Calculated properties

HfZrNbS6 (P3m1, trigonal) was studied in r²SCAN (remark: doubtful: it includes the strain energy of another functional's geometry), where its enthalpy of formation equals -1.5 eV/atom.
Within DFT-LDA, GeBiSbTe4 (R3m, rhombohedral) (remark: doubtful: it includes the strain energy of another functional's geometry) is found to have an enthalpy of formation of 0.0 eV/atom.
Within PBE+D3(BJ), In2Al2As3P (P1) (remark: doubtful: it includes the strain energy of another functional's geometry) is found to have an enthalpy of formation of -0.3 eV/atom.
LiInC12 (P6/mmm, hexagonal) was studied in GGA-PBE (remark: doubtful: it relaxed to a cell whose proportions differ from the given one's by over 8%), where its enthalpy of formation equals 0.0 eV/atom.
In5AlAs2Sb4 (P3m1, trigonal) was studied in GGA-PBE, where its enthalpy of formation equals -0.1 eV/atom.
Within revPBE+D3(BJ), MgCdZn2Se4 (P3m1, trigonal) (remark: doubtful: it includes the strain energy of another functional's geometry) is found to have an enthalpy of formation of -0.7 eV/atom.
LiBiO3 (C2/m, monoclinic) was studied in GGA-PBEsol, where its enthalpy of formation equals -1.3 eV/atom.
Within r²SCAN, PtPd2NiSi4 (Pm, monoclinic) (remark: doubtful: it includes the strain energy of another functional's geometry) is found to have an enthalpy of formation of -0.5 eV/atom.
Within GGA-PBE, TaVO5 (Cmcm, orthorhombic) (remark: doubtful: it includes the strain energy of another functional's geometry) is found to have an enthalpy of formation of -2.5 eV/atom.
Zn3SnSSe2Te (Pmm2, orthorhombic) was studied in GGA-PBEsol, where its enthalpy of formation equals -0.3 eV/atom.
As measured, AuAl (phase not stated) has a formation enthalpy of -18.5 kcal/mol (298 K). AuAl (Pm-3m, cubic) was studied in GGA-PBE, where its enthalpy of formation equals -0.3 eV/atom.
Within PET-OMat-S (machine-learned potential), Ni2MnTl (Fm-3m, cubic) is found to have an enthalpy of formation of 0.1 eV/atom.
Within revTPSS, Ga3PAsSb (P3m1) (remark: doubtful: it includes the strain energy of another functional's geometry) is found to have an enthalpy of formation of -0.2 eV/atom.
Within GGA-PBE, AuCuCl2 (P4/mmm) is found to have an enthalpy of formation of 0.0 eV/atom.
Experimentally, Nb5Si3 (I4/mcm) has a formation enthalpy of -485.3 kJ/mol (298 K). γ-Nb5Si3 was studied in MACE-MPA-0 (machine-learned potential), where its enthalpy of formation equals -0.6 eV/atom.
Mo4AlCP2 (P-3m1) was studied in GGA-PBE, where its enthalpy of formation equals -0.3 eV/atom.